Calculated properties

With DFT (PBEsol), we obtain for a (11-20) slab of hexagonal KBaBi (P6<sub>3</sub>/mmc, hexagonal) (12.1 Å thin film) a work function φ of 2.67 eV. Calculations on a (010) film of Ca2PdAu (about 9 Å thick (on the ordered crystal's own axes), with Cu for the outermost Au) with DFT (PBEsol) yield a work function φ of 3.03 eV. With r2SCAN meta-GGA, we obtain for a (010) slab of orthorhombic Mg<sub>8</sub>Ag<sub>2</sub>In (Imm2, orthorhombic) (21.3 Å thin film) a work function φ of 3.79 eV. Calculations on a (110) slab of orthorhombic VPd (Pnma, orthorhombic) (3.9 Å thin film) with r2SCAN meta-GGA (remark: doubtful: the cells may be in different spin or electronic states, so their differences needn't come from the stated change) yield a work function φ of 4.34 eV. Calculations on the (001) surface of CaRu4Ge6 (I-42m) (9.1 Å film) with vdW-DF3-opt1 (remark: doubtful) yield a work function φ of 4.94 eV. Calculations on the (11-20) surface of Mo2CSi (P-6m2) (8.9 Å film) with MS-B86bl yield a work function φ of 4.05 eV. Calculations on a (100) slab of tetragonal IrIn<sub>2</sub> (I4/mcm, tetragonal) (12.8 Å thin film) with r2SCAN meta-GGA yield a work function φ of 4.12 eV. Calculations on a (110) slab of tetragonal BaAg<sub>2</sub>Sb<sub>2</sub> (P4/nmm, tetragonal) (4.8 Å thin film) with MS0 yield a work function φ of 3.84 eV. Calculations on a (11-20) slab of rhombohedral Sc<sub>2</sub>SnN (R-3m, rhombohedral) (6.5 Å thin film) with optB88-vdW yield a work function φ of 3.40 eV. Calculations on a (100) slab of tetragonal LaAg<sub>2</sub>Al<sub>2</sub> (P4/nmm, tetragonal) (8.8 Å thin film) with r2SCAN+D3(BJ)-ATM yield a work function φ of 3.83 eV. With HSE06 hybrid DFT, we obtain for a (111) slab of L12 TaRh<sub>3</sub> (4.4 Å thin film) a work function φ of 4.82 eV. Calculations on a (11-20) slab of rhombohedral Ba<sub>2</sub>Pt<sub>6</sub>SiAs (R-3m, rhombohedral) (13.4 Å thin film) with HSE06 hybrid DFT yield a work function φ of 4.19 eV.